First-principles data

When Cr_Mn (next to 4 Fe and 4 Mn) in Mn3Fe3Co2 (P-4m2, no. 115) (1 in 12) is calculated with DFT (PBEsol) (remark: doubtful), the lattice constant a is 3.959 Å, the lattice constant c is 5.620 Å, the mean distance from the doped site to its 8 nearest neighbours is 2.429 Å and the change in volume per atom is 0.370 %.

When Au substituting for Hg (next to 3 S and 1 Te) in Hg2STe (R3m) (1 in 14) is calculated with DFT-LDA, the lattice constant a is 4.289 Å, the lattice constant c is 21.49 Å, the mean distance from the doped site to its 4 nearest neighbours is 2.529 Å and the change in volume per atom is -1.875 %.

When Ge_Si (next to 6 Co, 1 Ir and 6 Si) in IrCo3Si4 (R3, no. 146) (12.5% Ge) is calculated with DFT (r2SCAN), the lattice constant a is 6.359 Å, the lattice constant c is 7.857 Å, the mean distance from the doped site to its 13 nearest neighbours is 2.621 Å and the change in volume per atom is 1.436 %.

We ran DFT (r2SCAN) on As_S (4-fold site) in PbSbS2Br (C2/m, no. 12) (1 in 12) and found that its lattice constant a is 13.86 Å, its lattice constant b is 4.056 Å, its lattice constant c is 10.37 Å, its mean distance from the doped site to its 4 nearest neighbours is 2.841 Å and its change in volume per atom is 0.331 %.

When rock-salt indium phosphide is calculated with DFT (PBE), the lattice constant a is 5.534 Å, the density is 5.715 g/cm³, the mean distance to the nearest neighbour is 2.767 Å and the shortest distance between two atoms is 2.767 Å. Experiment gives InP (F-43m) a density of 4.787 g/cm³ (300 K).

We ran DFT (PBEsol) on N substituting for C (site 2 of 8) in TiSiC2 (P3m1) (1 in 24) and found that its lattice constant a is 3.184 Å, its lattice constant c is 21.10 Å, its mean distance from the doped site to its 4 nearest neighbours is 1.953 Å and its change in volume per atom is -0.388 %.

We ran DFT (PBEsol) on Ga3PAs2 (Imm2, no. 44) and found that its lattice constant a is 3.949 Å, its lattice constant b is 11.85 Å, its lattice constant c is 5.582 Å, its density is 4.960 g/cm³, its mean distance to the nearest neighbour is 2.388 Å and its shortest distance between two atoms is 2.358 Å.

When Mo_V in AlVSe4 (I-4, no. 82) (1 in 5) is calculated with DFT (PBEsol), the lattice constant a is 5.480 Å, the lattice constant c is 10.18 Å, the mean distance from the doped site to its 4 nearest neighbours is 2.339 Å and the change in volume per atom is 1.250 %.

When VSnH (P-6m2) is calculated with DFT (PBEsol), the lattice constant a is 3.237 Å, the lattice constant c is 4.078 Å, the density is 7.657 g/cm³, the mean distance to the nearest neighbour is 2.168 Å and the mean distance from Sn to its 12 nearest neighbours is 2.766 Å.

When rock-salt vanadium carbide (Fm-3m, no. 225) is calculated with DFT (PBEsol), the lattice constant a is 4.129 Å, the density is 5.940 g/cm³, the mean distance to the nearest neighbour is 2.065 Å and the shortest distance between two atoms is 2.065 Å. In experiments on VC (Fm-3m), a = 4.18 Å (NaCl type) and the density is 5.649 g/cm³ (cubic).

We ran DFT (PBE) on InGa4AlSb6 (P3m1, no. 156) and found that its lattice constant a is 4.448 Å and its lattice constant c is 21.80 Å.

When ordered W0.5Mo0.5S2 (P-3m1, no. 164) is calculated with r²SCAN+D3(BJ), the lattice constant a is 3.168 Å and the lattice constant c is 24.76 Å.

When Zn2CdO3 (Cmc21, no. 36) is calculated with DFT (PBE), the lattice constant a is 10.23 Å, the lattice constant b is 5.902 Å, the lattice constant c is 5.425 Å, the density is 5.902 g/cm³, the mean distance to the nearest neighbour is 2.034 Å and the shortest distance between two atoms is 1.996 Å.

When tsumoite (bismuth monotelluride) is calculated with PBE+D3(BJ), the lattice constant a is 4.414 Å and the lattice constant c is 23.87 Å. In the lab, it shows a = 6.47 Å (298 K).

When Cd5S2SeTe2 (R3m) is calculated with DFT (PBEsol), the lattice constant a is 4.343 Å, the lattice constant c is 53.39 Å, the density is 5.487 g/cm³, the mean distance to the nearest neighbour is 2.607 Å and the shortest distance between two atoms is 2.516 Å.

We ran DFT (PBE) on O_N in WN (tungsten mononitride) (P63mc, no. 186) (1 in 18) and found that its lattice constant a is 2.906 Å, its lattice constant c is 6.482 Å, its mean distance from the doped site to its 4 nearest neighbours is 2.124 Å and its change in volume per atom is -0.085 %.